Computed values

gaseous HfCp2(OMe) (name: bis(cyclopentadienyl)(methoxo)hafnium) was studied in ωB97X-D3(BJ), where its zero point energy (ZPE) equals 5.746 eV.
Within ωB97X-D3(BJ), gaseous Y(OMe)3⁺ (doublet, cation of: trimethoxoyttrium) is found to have a zero point energy (ZPE) of 3.299 eV.
gaseous Al(iPr)3 (name: triisopropylaluminium) was studied in ωB97X-D3(BJ), where its zero point energy (ZPE) equals 7.629 eV.
gaseous CaI2 (name: calcium diiodide) was studied in ωB97X-D3(BJ), where its zero point energy (ZPE) equals 0.034 eV.
Within ωB97X-D3(BJ), gaseous HfO(OH) (name: hydroxooxohafnium) is found to have a zero point energy (ZPE) of 0.419 eV.
Within ωB97X-D3(BJ), gaseous WCl3Br2⁻ (triplet, anion of: dibromotrichlorotungsten) is found to have a zero point energy (ZPE) of 0.146 eV, an ω_min (harmonic) of 65 cm-1 and a highest harmonic frequency ω_max of 395 cm-1.
Within ωB97X-D3(BJ), gaseous AlF3(NCMe)⁺ (doublet, cation of: (acetonitrile)trifluoroaluminium) is found to have a zero point energy (ZPE) of 1.494 eV.
Within ωB97X-D3(BJ), gaseous Ti(OiPr)3⁺ (singlet, cation of: triisopropoxotitanium) is found to have a zero point energy (ZPE) of 8.099 eV.
Within ωB97X-D3(BJ), gaseous Sr(C5Me5)⁺ (singlet, cation of: (pentamethylcyclopentadienyl)strontium) is found to have a zero point energy (ZPE) of 6.053 eV.
Within ωB97X-D3(BJ), gaseous CH2=C=O⁻ (doublet, anion of: ketene) (remark: the ion is at best metastable) is found to have a zero point energy (ZPE) of 0.818 eV, an ω_min (harmonic) of 478 cm-1 and a highest harmonic frequency ω_max of 3206 cm-1.
gaseous ZrCl2(OH) (name: dichloro(hydroxo)zirconium) was studied in ωB97X-D3(BJ), where its zero point energy (ZPE) equals 0.400 eV, its ω_min (harmonic) equals 65 cm-1 and its highest harmonic frequency ω_max equals 3990 cm-1.
Within ωB97X-D3(BJ), gaseous CrI3⁻ (quintet, anion of: chromium triiodide) is found to have a zero point energy (ZPE) of 0.052 eV.
Within ωB97X-D3(BJ), gaseous WO(NH2)2⁻ (doublet, anion of: diamidooxotungsten) is found to have a zero point energy (ZPE) of 1.367 eV, an ω_min (harmonic) of 104 cm-1 and a highest harmonic frequency ω_max of 3637 cm-1.
Within ωB97X-D3(BJ), gaseous GaCl(AsH3)⁻ (doublet, anion of: (arsine)chlorogallium) is found to have a zero point energy (ZPE) of 0.657 eV, an ω_min (harmonic) of 85 cm-1 and a highest harmonic frequency ω_max of 2253 cm-1.
gaseous HfCl3(NH2)⁻ (doublet, anion of: amidotrichlorohafnium) was studied in ωB97X-D3(BJ), where its zero point energy (ZPE) equals 0.748 eV, its ω_min (harmonic) equals 52 cm-1 and its highest harmonic frequency ω_max equals 3676 cm-1.
Within ωB97X-D3(BJ), gaseous Pd(allyl)2⁺ (doublet, cation of: bis(allyl)palladium) is found to have a zero point energy (ZPE) of 3.844 eV.
gaseous SnI⁺ (singlet, cation of: tin monoiodide) was studied in ωB97X-D3(BJ), where its zero point energy (ZPE) equals 0.017 eV and its vibrational constant ωe equals 267 cm-1.
Within ωB97X-D3(BJ), gaseous Hf(OtBu)2⁻ (doublet, anion of: bis(tert-butoxo)hafnium) is found to have a zero point energy (ZPE) of 6.806 eV.
Within ωB97X-D3(BJ), gaseous Cr(PF3)3 (name: tris(trifluorophosphine)chromium) (remark: a ground state's spin is unsure) is found to have a zero point energy (ZPE) of 0.840 eV.
gaseous ReI5 (name: rhenium pentaiodide) was studied in ωB97X-D3(BJ), where its zero point energy (ZPE) equals 0.097 eV, its ω_min (harmonic) equals 36 cm-1 and its highest harmonic frequency ω_max equals 251 cm-1.
gaseous CF2ClI⁺ (doublet, cation of: chlorodifluoroiodomethane) was studied in ωB97X-D3(BJ), where its zero point energy (ZPE) equals 0.332 eV, its ω_min (harmonic) equals 115 cm-1 and its highest harmonic frequency ω_max equals 1318 cm-1.
Within ωB97X-D3(BJ), gaseous GaMe2(dmp) (name: (3-dimethylaminopropyl)dimethylgallium) is found to have a zero point energy (ZPE) of 6.588 eV.
Within ωB97X-D3(BJ), gaseous InMe3(NH3)⁺ (doublet, cation of: amminetrimethylindium) is found to have a zero point energy (ZPE) of 3.893 eV.
Within ωB97X-D3(BJ), gaseous Ga(vinyl)⁺ (doublet, cation of: vinylgallium) is found to have a zero point energy (ZPE) of 1.092 eV, an ω_min (harmonic) of 203 cm-1 and a highest harmonic frequency ω_max of 3225 cm-1.